{"compound": "decomposition of adsorbed BOC(CH3)(CHC(CH3)(O)) to adsorbed acetylacetonate and adsorbed atomic boron on the (10-11) surface of ruthenium", "system": "acac: acetylacetonate", "method": "optB88-vdW//rev-vdW-DF2", "remark": "not checked against measurements", "reaction energy relative to isolated adsorbed species, without coadsorbate interactions [eV]": -0.03}
{"compound": "reaction Mo((CH3)3CN)(N(CH3)2)2* → Mo(N(CH3)2)2* + (CH3)3CN* on Mo(111)", "method": "optB88-vdW//rev-vdW-DF2", "remark": "this method puts whole depositions too far uphill", "reaction energy relative to isolated adsorbed species, without coadsorbate interactions [eV]": -0.18}